α-cristobalite SiO2(101) with 4.9 single silanols per nm², reaction O-GaMe2* + iPrOH → O-GaMe(OiPr)* + CH4 (co-reactant's ligand exchange; following O-H* + GaMe3 → O-GaMe2* + CH4; the grafted Ga is bonded to one O and one OH of the surface), 1.63 nm² cell
functional: HSE06-D3(BJ)//r2SCAN+rVV10
calculated gap of the thin slab with its surface states (before the step): 6.05 eV
highest occupied level of the slab (before the step, relative to vacuum): -7.37 eV
lowest unoccupied level of the slab (before the step, relative to vacuum): -1.32 eV
calculated gap of the thin slab with its surface states (at the transition state): 6.76 eV
calculated gap of the thin slab with its surface states (after the step, with any gaseous product gone): 6.59 eV
highest occupied level of the slab (after the step, with any gaseous product gone, relative to vacuum): -7.65 eV

hydroxylated monoclinic HfO2(-111), with 2.3 terminal OH, 2.3 bridging OH and 2.3 H2O per nm², reaction O-H* + TiCl4 → O-TiCl3* + HCl (first ligand exchange), 1.31 nm² cell
functional: HSE06-D3(BJ)//r2SCAN+rVV10
calculated gap of the thin slab with its surface states (before the step): 5.85 eV
highest occupied level of the slab (before the step, relative to vacuum): -7.28 eV
lowest unoccupied level of the slab (before the step, relative to vacuum): -1.43 eV